Calculated properties

When a (101) slab of thulium orthophosphate (I4_1/amd) (terminated by Tm over 2 O, from the bulk band edges) is calculated with r²SCAN (remark: 4f levels left out), the ionization potential is 5.71 eV.